Simulation summary

Within Ziman's formula (on r2SCAN's electron-phonon coupling, with PBEsol's spin-orbit correction), In3PtCa3Ge2 (space group P-62m, hexagonal) is found to have a rise of the phonon-limited resistivity with temperature at 300 K in r2SCAN, with any correction for spin-orbit coupling of 0.353 % per K.
HfPdAu2 (space group Pmmn) was studied in Ziman's formula (on r2SCAN's electron-phonon coupling, with PBEsol's spin-orbit correction), where its rise of the phonon-limited resistivity with temperature at 300 K in r2SCAN, with any correction for spin-orbit coupling equals 0.345 % per K.
Within Ziman's formula (on r2SCAN's electron-phonon coupling, with PBEsol's spin-orbit correction), Sc3TaN4 (space group P63/mmc) (spin-orbit: if heavy) is found to have a rise of the phonon-limited resistivity with temperature at 300 K in r2SCAN, with any correction for spin-orbit coupling of 0.564 % per K.
Within Ziman's formula (on r2SCAN's electron-phonon coupling, with PBEsol's spin-orbit correction), Pt7Mg (space group Fm-3m, cubic) is found to have a rise of the phonon-limited resistivity with temperature at 300 K in r2SCAN, with any correction for spin-orbit coupling of 0.347 % per K.
Within Ziman's formula (on r2SCAN's electron-phonon coupling, with PBEsol's spin-orbit correction), Ag3PtK2 (space group R-3m, rhombohedral) is found to have a rise of the phonon-limited resistivity with temperature at 300 K in r2SCAN, with any correction for spin-orbit coupling of 0.342 % per K.
Ru3ThC (space group Pm-3m, cubic) was studied in Ziman's formula (on r2SCAN's electron-phonon coupling, with PBEsol's spin-orbit correction), where its rise of the phonon-limited resistivity with temperature at 300 K in r2SCAN, with any correction for spin-orbit coupling equals 0.368 % per K.
Within Ziman's formula (on r2SCAN's electron-phonon coupling, with PBEsol's spin-orbit correction), WHf4N4 (space group I4/m, tetragonal) is found to have a rise of the phonon-limited resistivity with temperature at 300 K in r2SCAN, with any correction for spin-orbit coupling of 0.399 % per K.
Within Ziman's formula (on r2SCAN's electron-phonon coupling, with PBEsol's spin-orbit correction), rhenium monosilicide (space group P213, cubic) is found to have a rise of the phonon-limited resistivity with temperature at 300 K in r2SCAN, with any correction for spin-orbit coupling of 0.364 % per K.
Within Ziman's formula (on r2SCAN's electron-phonon coupling, with PBEsol's spin-orbit correction), CaTa2Ru3 (space group P4/mmm) is found to have a rise of the phonon-limited resistivity with temperature at 300 K in r2SCAN, with any correction for spin-orbit coupling of 0.368 % per K.
Within Ziman's formula (on r2SCAN's electron-phonon coupling, with PBEsol's spin-orbit correction), TlPd7 (space group Fm-3m, cubic) is found to have a rise of the phonon-limited resistivity with temperature at 300 K in r2SCAN, with any correction for spin-orbit coupling of 0.350 % per K.
Pt7Li (space group Fm-3m, cubic) was studied in Ziman's formula (on r2SCAN's electron-phonon coupling, with PBEsol's spin-orbit correction), where its rise of the phonon-limited resistivity with temperature at 300 K in r2SCAN, with any correction for spin-orbit coupling equals 0.349 % per K.
Within Ziman's formula (on r2SCAN's electron-phonon coupling, with PBEsol's spin-orbit correction), TlTi2C MAX phase is found to have a rise of the phonon-limited resistivity with temperature at 300 K in r2SCAN, with any correction for spin-orbit coupling of 0.421 % per K.
TlHf2C MAX phase was studied in Ziman's formula (on r2SCAN's electron-phonon coupling, with PBEsol's spin-orbit correction), where its rise of the phonon-limited resistivity with temperature at 300 K in r2SCAN, with any correction for spin-orbit coupling equals 0.384 % per K.
TaZrN (space group P4/nmm, tetragonal) was studied in Ziman's formula (on r2SCAN's electron-phonon coupling, with PBEsol's spin-orbit correction), where its rise of the phonon-limited resistivity with temperature at 300 K in r2SCAN, with any correction for spin-orbit coupling equals 0.410 % per K.
Ir7Y4Ge6 (space group Im-3m, cubic) was studied in Ziman's formula (on r2SCAN's electron-phonon coupling, with PBEsol's spin-orbit correction), where its rise of the phonon-limited resistivity with temperature at 300 K in r2SCAN, with any correction for spin-orbit coupling equals 0.362 % per K.
PbSc3S (space group Cmcm, orthorhombic) was studied in Ziman's formula (on r2SCAN's electron-phonon coupling, with PBEsol's spin-orbit correction), where its rise of the phonon-limited resistivity with temperature at 300 K in r2SCAN, with any correction for spin-orbit coupling equals 0.355 % per K.
Sc4SbTe3 (space group P-3m1, trigonal) (spin-orbit: if heavy) was studied in Ziman's formula (on r2SCAN's electron-phonon coupling, with PBEsol's spin-orbit correction), where its rise of the phonon-limited resistivity with temperature at 300 K in r2SCAN, with any correction for spin-orbit coupling equals 0.359 % per K.
TiW7 (space group P4/mmm) was studied in Ziman's formula (on r2SCAN's electron-phonon coupling, with PBEsol's spin-orbit correction), where its rise of the phonon-limited resistivity with temperature at 300 K in r2SCAN, with any correction for spin-orbit coupling equals 0.377 % per K.
Ag5Pt3 (space group R-3m, rhombohedral) was studied in Ziman's formula (on r2SCAN's electron-phonon coupling, with PBEsol's spin-orbit correction), where its rise of the phonon-limited resistivity with temperature at 300 K in r2SCAN, with any correction for spin-orbit coupling equals 0.347 % per K.
ZrHf3BN3 (space group Pm-3m, cubic) was studied in Ziman's formula (on r2SCAN's electron-phonon coupling, with PBEsol's spin-orbit correction), where its rise of the phonon-limited resistivity with temperature at 300 K in r2SCAN, with any correction for spin-orbit coupling equals 0.434 % per K.
Within Ziman's formula (on r2SCAN's electron-phonon coupling, with PBEsol's spin-orbit correction), W2AlB2 (space group Cmmm) (spin-orbit: if heavy) is found to have a rise of the phonon-limited resistivity with temperature at 300 K in r2SCAN, with any correction for spin-orbit coupling of 0.433 % per K.
HfTa3Ga2 (space group Fmm2) was studied in Ziman's formula (on r2SCAN's electron-phonon coupling, with PBEsol's spin-orbit correction), where its rise of the phonon-limited resistivity with temperature at 300 K in r2SCAN, with any correction for spin-orbit coupling equals 0.351 % per K.
Within Ziman's formula (on r2SCAN's electron-phonon coupling, with PBEsol's spin-orbit correction), GaZnAu (space group F-43m, cubic) is found to have a rise of the phonon-limited resistivity with temperature at 300 K in r2SCAN, with any correction for spin-orbit coupling of 0.344 % per K.
Within Ziman's formula (on r2SCAN's electron-phonon coupling, with PBEsol's spin-orbit correction), Os7B3 (space group P63mc, hexagonal) is found to have a rise of the phonon-limited resistivity with temperature at 300 K in r2SCAN, with any correction for spin-orbit coupling of 0.360 % per K.
Zr2SbO2 (space group I4/mmm, tetragonal) was studied in Ziman's formula (on r2SCAN's electron-phonon coupling, with PBEsol's spin-orbit correction), where its rise of the phonon-limited resistivity with temperature at 300 K in r2SCAN, with any correction for spin-orbit coupling equals 0.407 % per K.
Nb7RaO9 (space group P4/mmm, tetragonal) was studied in Ziman's formula (on r2SCAN's electron-phonon coupling, with PBEsol's spin-orbit correction), where its rise of the phonon-limited resistivity with temperature at 300 K in r2SCAN, with any correction for spin-orbit coupling equals 0.412 % per K.
Within Ziman's formula (on r2SCAN's electron-phonon coupling, with PBEsol's spin-orbit correction), Nb2HfC3 (space group I4/mmm, tetragonal) (spin-orbit: if heavy) is found to have a rise of the phonon-limited resistivity with temperature at 300 K in r2SCAN, with any correction for spin-orbit coupling of 0.401 % per K.
Y2SiTe (space group R-3m, rhombohedral) was studied in Ziman's formula (on r2SCAN's electron-phonon coupling, with PBEsol's spin-orbit correction), where its rise of the phonon-limited resistivity with temperature at 300 K in r2SCAN, with any correction for spin-orbit coupling equals 0.381 % per K.
Hf3Sc (space group P63/mmc, hexagonal) was studied in Ziman's formula (on r2SCAN's electron-phonon coupling, with PBEsol's spin-orbit correction), where its rise of the phonon-limited resistivity with temperature at 300 K in r2SCAN, with any correction for spin-orbit coupling equals 0.351 % per K.
Within Ziman's formula (on r2SCAN's electron-phonon coupling, with PBEsol's spin-orbit correction), Au4Pt2Ca (space group I4/mmm, tetragonal) is found to have a rise of the phonon-limited resistivity with temperature at 300 K in r2SCAN, with any correction for spin-orbit coupling of 0.341 % per K.
IrYGe (space group Pnma, orthorhombic) was studied in Ziman's formula (on r2SCAN's electron-phonon coupling, with PBEsol's spin-orbit correction), where its rise of the phonon-limited resistivity with temperature at 300 K in r2SCAN, with any correction for spin-orbit coupling equals 0.354 % per K.
ZnReHf2 (space group Fm-3m, cubic) was studied in Ziman's formula (on r2SCAN's electron-phonon coupling, with PBEsol's spin-orbit correction), where its rise of the phonon-limited resistivity with temperature at 300 K in r2SCAN, with any correction for spin-orbit coupling equals 0.355 % per K.